Simulation summary

LDA gives Al4PAsSb2 in I-42m a harmonic average of the effective mass of holes over crystal directions of 0.207 m₀.